DFT results

Q: What does r²SCAN+rVV10 give for the reaction InCl3(g) → InCl2* + Cl* (dissociative adsorption) at two bonded surface atoms (bare Si and bare Si) on H-covered Si(110) surface, apart from the reacting sites (1.25 nm² supercell)?
A: The length of the newly formed In-Si bond in the product is 2.56 angstrom and the length of the newly formed Cl-Si bond in the product is 2.10 angstrom.